First-principles data

With r²SCAN, we obtain for an O atom (bonded to 2 In and 2 Ga; to 2 In and 1 Ga without the defect; 2.83 Å from the defect) at an O vacancy with one H 2.4 Å away (charge -1; as H on metal; the missing O was bonded to 1 In and 2 Ga; the metals nearest to the vacant site are Ga at 1.3 Å, In at 1.9 Å, Ga at 2.2 Å, Ga at 3.6 Å and In at 3.6 Å) in non-crystalline In-Ga oxide of metal composition In:Ga = 1:1 (remark: not checked against measurements; a learned potential made the glass; metals trap two of the electrons, and in HSE06 such forms are almost never as stable as charge +1; without the cell's charged background, about 0.2 eV higher per unit of positive charge; with the core hole its sign may differ) an initial-state O 1s core-level binding energy shift relative to the O average in the defect-free film of -0.43 eV and an initial-state O 1s core-level binding energy shift relative to the same atom in the defect-free structure of -0.23 eV.
With PBEsol ΔSCF on r2SCAN geometries, we obtain for a complex of a substitutional Ca impurity at the Hf site and a substitutional Nb impurity at the Hf site (Ca<sub>Hf</sub>–Nb<sub>Hf</sub>) in monoclinic hafnium(IV) oxide (charge -1, atom: Nb with 7 O at 1.87 to 2.28 Å, part of the defect) (remark: such values missed their lab check, which had only other elements) a Nb 3d BE shift referenced to the niobium-on-hafnium defect with charge +1 of -0.59 eV.
With r²SCAN, we obtain for a complex of a substitutional N impurity at the O site and a substitutional Sr impurity at the Zr site (N<sub>O</sub>–Sr<sub>Zr</sub>) in monoclinic zirconium(IV) oxide (O site (3 × Zr, 2.05–2.16 Å), q = +3) (remark: such values missed their lab check) an initial-state O 1s core-level binding energy shift relative to the pristine crystal for an atom 3.2 Å from the defect center of 0.09 eV, an initial-state O 1s core-level binding energy shift relative to the pristine crystal for an atom 3.3 Å from the defect center of 1.23 eV, an initial-state O 1s core-level binding energy shift relative to the pristine crystal for an atom 3.6 Å from the defect center of 0.71 eV, an initial-state O 1s core-level binding-energy shift relative to the perfect crystal (single atom 4.2 Å from the defect center, lower value of the 2 inequivalent sites at that distance) of 0.37 eV, an initial-state O 1s core-level binding energy shift relative to the pristine crystal for an atom 4.2 Å from the defect center (higher value of 2 inequivalent site types at that distance) of 0.54 eV and an initial-state O 1s core-level binding energy shift relative to the pristine crystal for an atom 4.7 Å from the defect center of 0.92 eV.
Calculations on Bi/Al(111) (single adatom, B step, triangular microfacet) with transition-state theory on r2SCAN+rVV10 (remark: this method missed its lab check on barriers) yield a periphery-diffusion hopping rate per path along the foot of the step at 25 °C of 1300 s⁻¹, a periphery-diffusion hopping rate per path along the foot of the step at 100 °C of 78000 s⁻¹, a periphery-diffusion hopping rate per path along the foot of the step at 250 °C of 8.4e+06 s⁻¹ and a periphery-diffusion hopping rate per path along the foot of the step at 400 °C of 1.1e+08 s⁻¹.